{"compound": "uncovered (0001) face of ruthenium", "system": "surface Ru atom (bonded to 9 Ru, and to Cl and Ti of the adsorbate; 0.1 Å above the adsorbate-free surface's top heavy atom; one of 2 alike) beside the adsorbed product of the step TiCl3* → TiCl2* + Cl* (earlier: TiCl4 dissociates at its bond to Cl), coverage 0.99 per nm²", "method": "r2SCAN on r2SCAN+rVV10 geometries", "remark": "the product may have lower forms", "Bader charge of Ru (ground state) [e]": 0.07, "Bader charge of Ru (with the core hole, counting its charge) [e]": -0.21}